Computed values

We ran RPBE at r2SCAN's lattice on C on N's site next to Mg on B's site in BN [F-43m] (charge 0, C3v symmetry) and found that its mean distance from C to 3 B neighbours (for the defect's C) is 1.545 Å.